FePtNi5 in R3m, no. 160 by DFT-PBEsol -> length of lattice vector a 2.552 angstrom, unit cell dimension c 42.56 angstrom
LaYAl2 in P4/mmm, no. 123 by DFT-r2SCAN -> length of lattice vector a 3.707 angstrom, unit cell dimension c 7.417 angstrom
LiNbO2 in P63/mmc, Ir substituting for Li, 5.56% Ir by DFT-r2SCAN -> length of lattice vector a 2.914 angstrom, unit cell dimension c 10.56 angstrom, average bond length at the dopant site (6 nearest neighbors) 2.255 angstrom, ΔV_atom/V_atom 1.888 %
Co2AgCu in P3m1, no. 156, Cu-site Mg (Mg_Cu) (next to 3 Ag and 9 Cu), 11.1% Mg by DFT-PBEsol -> length of lattice vector a 2.606 angstrom, unit cell dimension c 25.45 angstrom, average bond length at the dopant site (12 nearest neighbors) 2.650 angstrom, ΔV_atom/V_atom 1.187 %